amorphous InGaZnO4, Zn atom (bonded to 4 O; 3.01 Å from the defect) at interstitial H (charge -1; as H on metal; nearest metals Zn at 1.6 Å, Ga at 1.9 Å, Zn at 2.7 Å, Zn at 3.0 Å and Zn at 3.6 Å) by r2SCAN (remark: not checked against measurements; a learned potential made the glass; usually not the lowest form at this charge; without the cell's charged background, about 0.2 eV higher per unit of positive charge; with the core hole its sign may differ) => initial-state chemical shift of the Zn 1s binding energy from its mean in the defect-free film -0.43 eV, change in the atom's initial-state Zn 1s binding energy on introducing the defect -0.07 eV